First-principles data

Calculations on monoclinic Sc6Zr3SO2 (No. 12) with LDA (remark: doubtful: it includes the strain energy of another functional's geometry) yield an energy of mixing from Sc2ZrO and Sc2ZrS in the Cmmm structure of 33.80 meV/atom.